r²SCAN+U predicts that CuPdF4 [P21/c, monoclinic] has an opposite-spin valence band edge below the VBM of 0.03 eV and an opposite-spin conduction band edge above the CBM of 0.47 eV.
r²SCAN+U gives MnInWO6 [P42nm, tetragonal] an opposite-spin valence band edge below the VBM of 1.01 eV and an opposite-spin conduction band edge above the CBM of 0.85 eV.
r²SCAN+U gives Cu3MnO6 [P21/c, monoclinic] an opposite-spin valence band edge below the VBM of 0.06 eV and an opposite-spin conduction band edge above the CBM of 2.68 eV.
r²SCAN+rVV10 gives KCeSeS [R3m] an opposite-spin valence band edge below the VBM of 1.78 eV and an opposite-spin conduction band edge above the CBM of 0.29 eV.
r2SCAN meta-GGA predicts that Ce3AlS6 [Cmc21, orthorhombic] has an opposite-spin valence band edge below the VBM of 1.54 eV and an opposite-spin conduction band edge above the CBM of 0.40 eV.
r²SCAN+U predicts that Mn5V(PO4)6 [P1, triclinic] has an opposite-spin valence band edge below the VBM of 0.05 eV and an opposite-spin conduction band edge above the CBM of 0.47 eV.
r²SCAN+U predicts that Sr4Ca4Mn7TiO24 [Cm] has an opposite-spin valence band edge below the VBM of 0.05 eV and an opposite-spin conduction band edge above the CBM of 0.00 eV.
r²SCAN+U gives NiV2O6 [P-1] an opposite-spin valence band edge below the VBM of 0.13 eV and an opposite-spin conduction band edge above the CBM of 0.03 eV.